Compound, Symmetry, Theory, Electron effective mass m* [m_0]
Rb2AlH5, "P4/mmm, tetragonal", DFT (LDA), 0.46
YSc2GaN4, Pm, MVS, 0.74
CsLu2F7, "Cmmm, orthorhombic", DFT (r2SCAN), 0.53
RbTlHfF6, "P312, trigonal", DFT (r2SCAN), 1.23